First-principles data

Q: What does DFT-r2SCAN give for Hf0.75Zr0.25O2, polar orthorhombic Pca21 structure, O sublattice 3.12% vacant with no charge compensation (zero stress, single Hf24Zr8O62 SQS, homogeneous polarization switching via Pbcm, O ions crossing the cation planes) (remark: not checked against measurements)?
A: The energy barrier for polarization reversal is 156.2 meV per formula unit, the reaction energy of polarization switching, E_final − E_initial, without dopant rearrangement is 2.2 meV per formula unit and the c-axis spontaneous polarization, half the polarization change on switching is 67.9 μC/cm2.

Q: What does r²SCAN+rVV10 give for Sc-substituted polar orthorhombic ZrO2 with Sc on 6.25% of cation sites and 1.56% of the O sites vacant to compensate it ((001) epitaxial film, biaxial strain of -3%, alloy modelled by one Zr30Sc2O63 SQS, spatially uniform switching by oxygen transit through the metal planes, via Pbcm) (remark: this method missed its lab check; real films switch at far lower fields)?
A: The intrinsic Ec from the steepest slope of the path (forward) is 15.9 MV/cm and the intrinsic coercive field from max. dE/dP along the path, backward switching is 16.4 MV/cm.